Simulation summary

## surface reaction N(CH₃)₂_ad → CH₃NCH₂_ad + H_ad on Si-precovered, Si-terminated C54-TiSi₂(111) (8.8 Si_ad nm⁻²), A = 1.36 nm²
rev-vdW-DF2 results
remark: not checked against measurements
energy of reaction with all species adsorbed separately: 0.35 eV

## InGaZnO4 (P2/m), Al on Ga's site next to interstitial H, Ga and Zn ordered in rows, charge +1, C1 but nearly Cs symmetry, local vibrational mode: the highest of 4, mainly a stretch of O-H
r2SCAN meta-GGA results
anharmonic fundamental frequency in the independent-mode approximation: 3499 cm^-1
anharmonic wavenumber of the first overtone: 6831 cm^-1
anharmonic fundamental ν_01 after H → D isotopic substitution: 2574 cm^-1
anharmonic H/D frequency ratio: 1.360
relative anharmonic correction to the harmonic frequency: -4.5 %

## Al impurity replacing Hf at the 180° DW on (100) in the polar o-phase (Pca2_1) of HfO₂, no sign change of the tetragonal X_2⁻ mode, polar layers in register, net charge -1, defect at fractional position (0, 0, 0) of the nonpolar parent, wall area 51 Å² per defect, wall migration by the shift-inside path (O stays in its cation tetrahedron)
r²SCAN on r²SCAN+rVV10 geometries results
remark: not checked against measurements; depends on the cell's width
E_b of the pristine domain wall (same wall area): 0.321 eV

## a-Al₂O₃ slab with 7.2 surface OH per nm², reaction C4H12NOSi* + H2 → C4H13NOSi + H* at a full inhibitor layer of bis(dimethylamino)dimethylsilane (bound by SiMe2(NMe2)2 + H* → SiC4H12N* + C2H7N; 1.8 per nm²), supercell area 1.11 nm², p_gas = 10 Pa
transition-state theory on HSE06-D3(BJ)//r²SCAN+rVV10 results
remark: r2SCAN+rVV10 missed its lab check on layers' densities and losses; an unconfirmed saddle; one patch of a glass that a learned potential made; the slab has a lower form; with estimated vibrations
activation energy for reaction out of the adsorbed state from the Arrhenius equation at 250 °C: 1.85 eV
log10 of the forward rate constant from the adsorbed state (s⁻¹) at 250 °C: -4.7
base-10 logarithm of the reactive sticking coefficient, 250 °C: -20.0

## adsorbate-free W(110), surface W atom (bonded to 10 W, and to Cl and Al of the adsorbate; 0.1 Å above the adsorbate-free surface's top heavy atom) beside reacted AlMe2Cl (split into C2H6Al (on W) and Cl (on W)), surface coverage 0.88 nm⁻²
r²SCAN on r²SCAN+rVV10 geometries results
remark: other products may be lower
W Bader charge (ground state): 0.07 e
Bader atomic charge q(W) in the core-hole final state, hole charge counted: -0.55 e

## a-HfO₂ slab with 6.7 surface OH per nm², reaction O-H* + Hf(NEtMe)4 → O-Hf(NEtMe)3* + HNEtMe (Hf(NEtMe)4 = tetrakis(ethylmethylamido)hafnium) at a full inhibitor layer of bis(dimethylamino)dimethylsilane (bound by SiMe2(NMe2)2 + H* → SiC4H12N* + C2H7N; 1.7 per nm²), supercell area of 1.19 nm²
r²SCAN+rVV10 results
remark: a surface atom is drawn up, over an unknown barrier; an unconfirmed saddle; one patch of a glass that a learned potential made
net Bader charge of the reacting O atom at the TS: -1.34 e
net Bader charge of the reacting H atom at the TS: 0.57 e
net Bader charge of the reacting Hf atom at the TS: 2.49 e
net Bader charge of the reacting N atom at the TS: -1.23 e

## gaseous SnCl2(PMe3)⁺, doublet, cation of: dichloro(trimethylphosphine)tin
ωB97X-D3(BJ) results
Sn(center)–Cl(ligand) distance: 2.301 Å
Sn–P distance: 2.542 Å
θ(Cl–Sn–Cl): 110 degrees
narrowest Cl–Sn–P angle: 98 degrees
widest angle at tin between Sn–Cl and Sn–P bonds: 99 degrees

## Pd diffusion along the Σ5 (310)[001] symmetric tilt grain boundary in fcc Au
RPBE results
remark: the same calculation in r2SCAN missed its lab check
relative energy of substitutional Pd, referenced to the most stable Pd state there: 0.00 eV
energy of the Pd_Au–V_Au pair relative to the most stable Pd state there: 0.14 eV